Simulation summary

hexagonal AlC3Zr4(10-11) (space group No. 194) by DFT-r2SCAN -> E_surf 2.10 J/m²
monoclinic LaS3Sb(100) (space group No. 14) by r2SCAN+rVV10 -> E_surf 0.19 J/m²
rhombohedral Ca3Al2O6 (tricalcium aluminate) (space group No. 148), (10-11) face by DFT-r2SCAN (remark: may be polar) -> E_surf 1.52 J/m²
tetragonal Al4PdTi3(111) (space group No. 123) by DFT-r2SCAN -> E_surf 1.86 J/m²